First-principles data

r2SCAN meta-GGA run on near-interface V_O, SiO₂ on Si-strained Si₀.₇₅Ge₀.₂₅(110), d = 0.7 Å from interface 1 into a-SiO₂, local coordination 2 × Si (remark: one site in one model; shallow levels aren't counted) finished: stable charge across the gap of Si0.75Ge0.25 = 0.00 e
HISS run on Si vacancy with added 4 H near the interface of pseudomorphic Si0.75Ge0.25 on Si(001), 3.4 Å from interface 1 on the Si side (remark: one site in one model; shallow levels aren't counted) finished: stable charge across the gap of Si0.75Ge0.25 = 0.00 e